First-principles data

crystal  system  theory  result
Ge(110), with one H on each top Ge atom  etch step (*Ge)(*GeH)2Ge• + CCl4(g) → (*Ge)(*GeH)2GeCl + CCl3(g) (the dangling bond taking Cl from CCl4), 1.36 nm² cell  r2SCAN+rVV10  zero-point energy correction to the barrier relative to the adsorbed reactant -0.01 eV; ZPE correction to the transition-state energy relative to the separated reactants -0.01 eV; ZPE(adsorbed reactant state) − ZPE(separated reactants) 0 eV; zero-point energy correction to the reaction energy from separated reactants to separated products -0.02 eV
(101) face of α-cristobalite (SiO$_2$) bearing 4.9 single silanols (≡Si–OH) per square nanometre  reaction O-InMe(dmp)* + NH3 → O-In(NH2)(dmp)* + CH4 (co-reactant's ligand exchange; following O-H* + InMe2(dmp) → O-InMe(dmp)* + CH4; the grafted In is bonded to one O of the surface; dmp = 3-dimethylaminopropyl), periodic cell with a 1.63 nm² cross section  r2SCAN+rVV10  ZPE correction to the activation energy relative to the adsorbed state -0.12 eV; zero-point energy correction to the transition-state energy relative to the separated reactants -0.01 eV; vibrational zero-point contribution to the adsorption energy ΔE$_{ads}$ in the pre-reaction complex 0.10 eV